At the PBEsol level, CdAs2O6 [P-31m] shows a shear modulus (Hill average) of 64.32 GPa, a Young's modulus (Hill average) of 168.1 GPa, an elastic constant C11 of 325.0 GPa, an elastic constant C12 of 143.3 GPa and an elastic constant C13 of 75.36 GPa.

At the PBEsol level, HgZnSe2 [P3m1] (remark: doubtful) shows a shear modulus (Hill average) of 17.96 GPa, a Young's modulus (Hill average) of 48.63 GPa, an elastic constant C11 of 75.38 GPa, an elastic constant C12 of 45.40 GPa, an elastic constant C13 of 38.82 GPa and an elastic constant C33 of 106.0 GPa.